dittmarite-type KNiPO4·H2O by r2SCAN+U => energy separation to the next valence band of the same spin 0.00 eV